First-principles data

Task: estimate the PBEsol result for AlMn2Y2Sb(010) surface (space group Amm2, no. 38) (7.9 Å thick film).
Answer: theoretical band gap 0.0 eV

Task: estimate the vdW-DF2 result for ZnGaInO4(11-20) surface (space group R3m, no. 160) (8.3 Å thick film).
Answer: theoretical band gap 1.5 eV
As measured, bulk ZnGaInO4 (R-3m) has a band gap of 3.5 eV (single crystal).

Q: What does PBE give for a freestanding sheet of Ge3H (Br substituted for the outermost H atoms) (remark: doubtful: the gap is so narrow that the bands may be crossed or inverted)?
A: The theoretical band gap is 0.0 eV.

Task: estimate the HSE06 result for the (010) surface of brookite TiO2 (space group Pbca) (13.9 Å film).
Answer: theoretical band gap 3.8 eV
In experiments on bulk TiO2 (brookite, Pbca), the band gap is 3.2 eV.

Q: What does LDA give for Ni2PdPtSi3Ge (space group Pm, no. 6)?
A: The theoretical band gap is 0.0 eV.

Q: What does PBE give for a thin (010)-oriented layer of MoTa (~9 Å thick ({110} of the parent cubic lattice), outermost Ta replaced by Ti)?
A: The theoretical band gap is 0.0 eV.

Task: estimate the GW (G0W0@PBEsol) result for MgGeTi2O6 (space group R3, no. 146).
Answer: theoretical band gap 2.7 eV

Q: What does HSE06@PBE give for ordered Mg0.75Cd0.25H2 (space group Cmmm, no. 65)?
A: The theoretical band gap is 3.4 eV.